Computed values

PBEsol run on trigonal Pb2SbAs3O12 (P312, No. 149) finished: direction-averaged hole mass m_h (harmonic mean) = 0.626 m₀
PBEsol run on C54 TiSi2(001) slab (Fddd, No. 70), 6.4 Å thick film finished: vacuum work function = 3.87 eV; vs observed: TiSi2 (Fddd): work function = 3.95 eV
PBEsol run on orthorhombic PtSn4(001) slab (Ccce, No. 68), 6.4 Å thick film finished: density of states N(E) averaged over approximately E_F ± 0.2 eV = 0.495 states/eV per atom
PBE+D3(BJ) run on W3MoS6Se2 (Cm), sheet, 1 layer finished: average electron effective mass = 0.49 m₀